DFT results

r²SCAN+rVV10 shifted to the HSE06 gap gives monoclinic PdBa2Br6 (#14) a refractive index at 589 nm (along b) of 2.03, a refractive index at 589 nm (at 14° from a) of 2.12 and a refractive index at 589 nm (at 48° from c) of 2.32.
r²SCAN+rVV10 shifted to the HSE06 gap predicts that trigonal Cu6Cs4S5 (#157) has a refractive index at 589 nm (across c) of 2.21 and a refractive index at 589 nm (along c) of 2.02.
r²SCAN+rVV10 shifted to the HSE06 gap predicts that triclinic C11H20N2O3 (#1) has a refractive index at 589 nm (at 31° from b) of 1.56, a refractive index at 589 nm (at 29° from c) of 1.61 and a refractive index at 589 nm (at 52° from a) of 1.63.
r²SCAN+U+rVV10 shifted to the HSE06 gap predicts that trigonal Cr3TeBr7 (#156) has a refractive index at 589 nm (across c) of 2.73 and a refractive index at 589 nm (along c) of 2.53.
r²SCAN shifted to the HSE06 gap gives monoclinic IrY2SrO6 (#14) a refractive index at 589 nm (nearly perpendicular to the ab plane) of 1.99, a refractive index at 589 nm (along b) of 2.12 and a refractive index at 589 nm (at 10° from a) of 2.33.
r²SCAN shifted to the HSE06 gap gives tetragonal TiPrNaO4 (#129) a refractive index at 589 nm (across c) of 2.02 and a refractive index at 589 nm (along c) of 2.08.
r²SCAN+rVV10 shifted to the HSE06 gap gives tetragonal Sr4SbSe2Cl (#139) a refractive index at 589 nm (across c) of 2.71 and a refractive index at 589 nm (along c) of 2.66.
r²SCAN shifted to the HSE06 gap gives La2AuAs2O (C2/m) a refractive index at 589 nm (nearly perpendicular to the bc plane) of 3.57, a refractive index at 589 nm (along b) of 4.06 and a refractive index at 589 nm (at 9° from c) of 4.26.
r²SCAN+U shifted to the HSE06 gap gives Li2Mn(CO3)(SO4) (P21/m) a refractive index at 589 nm (along b) of 1.55, a refractive index at 589 nm (nearly perpendicular to the bc plane) of 1.60 and a refractive index at 589 nm (at 3° from c) of 1.63.
r²SCAN+U shifted to the HSE06 gap gives monoclinic NbMnSr2O6 (#15) a refractive index at 589 nm (at 25° from a) of 2.23, a refractive index at 589 nm (along b) of 2.27 and a refractive index at 589 nm (at 42° from c) of 2.31.
r²SCAN+rVV10 shifted to the HSE06 gap predicts that orthorhombic AuGdBaSe2S (#63) has a refractive index at 589 nm (along a) of 2.98, a refractive index at 589 nm (along b) of 2.89 and a refractive index at 589 nm (along c) of 2.94.
r²SCAN+rVV10 shifted to the HSE06 gap gives monoclinic NbSnF7 (#11) a refractive index at 589 nm (at 24° from c) of 1.82, a refractive index at 589 nm (at 20° from a) of 1.83 and a refractive index at 589 nm (along b) of 1.84.
r²SCAN+rVV10 shifted to the HSE06 gap predicts that Ca2EuBi2 (P-3m1) has a refractive index at 589 nm (across c) of 2.79 and a refractive index at 589 nm (along c) of 3.12.
r²SCAN shifted to the HSE06 gap predicts that ilmenite-type potassium metaantimonate has a refractive index at 589 nm (across c) of 1.78 and a refractive index at 589 nm (along c) of 1.74.
r²SCAN shifted to the HSE06 gap gives tetragonal NiAg2Ba2O2Se2 (#139) a refractive index at 589 nm (across c) of 2.56 and a refractive index at 589 nm (along c) of 3.48.
r²SCAN shifted to the HSE06 gap gives ScP2O7 (P21) a refractive index at 589 nm (at 8° from a) of 1.50, a refractive index at 589 nm (along b) of 1.28 and a refractive index at 589 nm (nearly perpendicular to the ab plane) of 1.39.